DFT results

Compound, Case, Theory, IP [eV]
ordered WSe₁.₅S₀.₅, two-dimensional (2D) nanosheet, PBEsol, 5.28
TiS₂ (titanium disulphide), "two-dimensional (2D) nanosheet, at the lattice parameters of TiSe₂", PBE, 6.10